Calculations on the recoil ejection of AlF from the surface of initially clean Al(111) with 21.8 F atoms added per nm² (outward-normal kick to the whole AlF group incl. shared ligands, 3 Al-Al, 5 Al-F and 1 F-Al bonds to the surface, Al 1.01 Å below the highest atom, 0.83 nm² cell, 0 K) with r²SCAN yield a mean length of its Al-Al bonds to the surface (before the kick) of 2.80 Å, a mean length of its Al-F bonds to the surface (before the kick) of 1.81 Å, a length of its F-Al bond to the surface (before the kick) of 1.83 Å, a Al-F bond length within the group (before the kick) of 1.81 Å, a total Bader charge of the group (before the kick) of 1.70 e and a Bader charge of the kicked Al (before the kick) of 2.55 e.